splitting of surface-bound N2H4 into 2 surface-bound NH2 fragments on the (111) face of rhodium already carrying 9.9 CO per square nanometer, supercell area of 1.01 nm²
functional: rev-vdW-DF2
remark: this method missed its lab check on clean surfaces' barriers; any barrier to entering the layer is left out
saddle-point energy with respect to the gaseous reactant: -0.77 eV

H_i near the SiO2/Al0.25Ga0.75N interface, both polar faces of Al0.25Ga0.75N, Al0.25Ga0.75N(000-1) N-face/amorphous SiO2, interface 2, 3.6 Å into the SiO2, bonds to 1 O (q = +1), to 1 Ga (q = -1), E_F at E_V of Al0.25Ga0.75N, chemical potential from H2 molecules
functional: HISS
remark: one site in one model; not checked against measurements
formation energy for a defect charge of +1: -3.40 eV

the gas-phase oxidative addition RuH2(PF3)3 + Si2H6 → RuH2(SiH3)2(PF3)3
functional: ωB97X-D3(BJ)
ΔS‡(298 K, 1 bar) relative to separated reactants on the singlet surface: -180.5 J/(mol K)
ΔZPE‡ (singlet, relative to separated reactants): 6.9 kJ/mol

monoclinic HfO2, defect pair of a lutetium atom occupying a hafnium lattice site and a tungsten atom occupying a hafnium lattice site, charge 0, spin 1/2, about C1 symmetry, nucleus: W with 7 O at 1.92 to 2.22 Å, part of the defect and with the most spin
functional: DD-PBE0 on HSE06 geometries
spin-up minus spin-down electron count in the atom's Voronoi cell: 0.753 electrons

Ir(C2H4)2* → Ir(C2H4)* + C2H4* on Ir(100)
functional: rev-vdW-DF2
transition-state Ir–C bond length for the bond being broken: 2.99 Å
modulus of the imaginary harmonic frequency of the transition structure on a rigid slab: 93 cm-1
net adsorbate charge at the transition state from Bader analysis: -0.08 e
ΔZPE‡ (forward): -0.02 eV

slab model of the orthorhombic Pca21 Hf0.5Zr0.5O2 (001) surface (free-standing, 6 cation layers), 1×2 slab, polar along c, layer-by-layer Hf/Zr ordering, each 53 Å² cell carrying 1 added F⁻ on its positive face and 1 F in place of O on its negative face
functional: PBEsol on r2SCAN+rVV10 geometries
remark: not checked against measurements
vacuum level offset ΔE_vac (positive polar face minus negative polar face): 0.36 eV

cubic ordered In0.25Al0.75P (P-43m), yttrium atom occupying an indium lattice site, ordered alloy
functional: r2SCAN with HSE06 band edges
single stable charge state of the dopant: 0.00 e

amorphous mixed oxide of indium, gallium and zinc in the atomic proportions 5:1:6, Zn atom (bonded to 5 O; 3.96 Å from the defect) at an O vacancy holding two H (charge +2; as one H on metal and a hydroxyl; the missing O was bonded to 4 Zn; nearest metals Zn at 1.9 Å, Zn at 1.9 Å, Zn at 2.0 Å, Zn at 2.0 Å and Ga at 3.6 Å)
functional: r2SCAN
remark: such values missed their lab check; a learned potential made the glass; the sign means little, as η is near 1
⁶⁷Zn NQCC (C_Q): 13.7 MHz
EFG tensor asymmetry: 0.99